Computed values

## (01-12)-oriented rhombohedral CuGePS surface (space group No. 160)
r2SCAN+rVV10 results
surface energy γ: 0.9 J m⁻²

## monoclinic KSmGeSe<sub>4</sub> (space group No. 4)
r2SCAN, on the structure from r2SCAN results
electronic contribution to the dielectric constant (r2SCAN): 5.25